{"compound": "monoclinic rubidium radium oxide (Rb2RaO2)", "space_group": "P2_1/c, No. 14", "method": "r2SCAN+rVV10", "mean Bader basin volume (Rb) [Å³]": 27.5, "mean Bader basin volume (Ra) [Å³]": 31.3, "mean Bader basin volume (O) [Å³]": 20.8}
{"compound": "tetragonal nickel zinc phosphide (Ni7ZnP2)", "space_group": "I4/mmm, No. 139", "method": "DFT-r2SCAN", "mean Bader basin volume (Ni) [Å³]": 11.1, "mean Bader basin volume (Zn) [Å³]": 10.9, "mean Bader basin volume (P) [Å³]": 12.7}
{"compound": "monoclinic AlSHSe", "space_group": "Cm, No. 8", "method": "r2SCAN+rVV10", "mean Bader basin volume (Al) [Å³]": 6.1, "mean Bader basin volume (H) [Å³]": 5.8, "mean Bader basin volume (Se) [Å³]": 37.6, "mean Bader basin volume (S) [Å³]": 31.4}
{"compound": "orthorhombic Sc-Pt-Zn compound ScPt2Zn", "space_group": "Pmmn, No. 59", "method": "DFT-r2SCAN", "mean Bader basin volume (Sc) [Å³]": 9.4, "mean Bader basin volume (Pt) [Å³]": 20.9, "mean Bader basin volume (Zn) [Å³]": 11.9}
{"compound": "orthorhombic vanadium iron nitride (V3FeN)", "space_group": "Cmcm, No. 63", "method": "DFT-r2SCAN", "mean Bader basin volume (V) [Å³]": 10.2, "mean Bader basin volume (Fe) [Å³]": 15.6, "mean Bader basin volume (N) [Å³]": 9.6}
{"compound": "orthorhombic scandium cobalt arsenide (ScCoAs)", "space_group": "Pnma, No. 62", "method": "DFT-r2SCAN", "mean Bader basin volume (Sc) [Å³]": 10.7, "mean Bader basin volume (Co) [Å³]": 13.8, "mean Bader basin volume (As) [Å³]": 20.7}
{"compound": "Er3Cu4Sn4", "space_group": "Immm", "method": "DFT-r2SCAN", "mean Bader basin volume (Er) [Å³]": 16.9, "mean Bader basin volume (Cu) [Å³]": 16.1, "mean Bader basin volume (Sn) [Å³]": 26.5}
{"compound": "orthorhombic cobalt tin arsenide (CoSnAs)", "space_group": "Pmn2_1, No. 31", "method": "DFT-r2SCAN", "mean Bader basin volume (Co) [Å³]": 12.8, "mean Bader basin volume (Sn) [Å³]": 20.9, "mean Bader basin volume (As) [Å³]": 19.5}
{"compound": "AuIn8Bi2", "space_group": "C2/m", "method": "DFT-r2SCAN", "mean Bader basin volume (Au) [Å³]": 26.4, "mean Bader basin volume (In) [Å³]": 26.7, "mean Bader basin volume (Bi) [Å³]": 37.8}
{"compound": "Ba2Ca2Sb2F", "space_group": "I4/mmm", "method": "r2SCAN+rVV10", "mean Bader basin volume (Ba) [Å³]": 33.0, "mean Bader basin volume (Ca) [Å³]": 14.3, "mean Bader basin volume (Sb) [Å³]": 52.3, "mean Bader basin volume (F) [Å³]": 15.1}
{"compound": "Y2IrCu3Ge4", "space_group": "P-4m2", "method": "DFT-r2SCAN", "mean Bader basin volume (Y) [Å³]": 15.6, "mean Bader basin volume (Ir) [Å³]": 22.4, "mean Bader basin volume (Cu) [Å³]": 14.5, "mean Bader basin volume (Ge) [Å³]": 18.2}
{"compound": "orthorhombic Sr-Pt-Cu compound SrPtCu2", "space_group": "Pmmn, No. 59", "method": "DFT-r2SCAN", "mean Bader basin volume (Sr) [Å³]": 19.8, "mean Bader basin volume (Pt) [Å³]": 28.1, "mean Bader basin volume (Cu) [Å³]": 16.1}
{"compound": "orthorhombic Ca-Ag-Zn compound Ca2Ag5Zn4", "space_group": "Fmmm, No. 69", "method": "DFT-r2SCAN", "mean Bader basin volume (Ca) [Å³]": 15.5, "mean Bader basin volume (Ag) [Å³]": 23.5, "mean Bader basin volume (Zn) [Å³]": 18.4}
{"compound": "Ca2MgRuO6", "space_group": "C2/m", "method": "DFT-r2SCAN", "mean Bader basin volume (Ca) [Å³]": 11.7, "mean Bader basin volume (Mg) [Å³]": 4.3, "mean Bader basin volume (Ru) [Å³]": 9.0, "mean Bader basin volume (O) [Å³]": 12.8}
{"compound": "triclinic C7H13Br3OTe", "space_group": "P-1, No. 2", "method": "r2SCAN+rVV10", "mean Bader basin volume (C) [Å³]": 9.7, "mean Bader basin volume (H) [Å³]": 6.3, "mean Bader basin volume (O) [Å³]": 16.0, "mean Bader basin volume (Te) [Å³]": 23.8, "mean Bader basin volume (Br) [Å³]": 37.4}
{"compound": "tetragonal TiK2I2Cl4", "space_group": "I4/mmm, No. 139", "method": "r2SCAN+rVV10", "mean Bader basin volume (K) [Å³]": 23.0, "mean Bader basin volume (Ti) [Å³]": 8.8, "mean Bader basin volume (I) [Å³]": 45.4, "mean Bader basin volume (Cl) [Å³]": 32.0}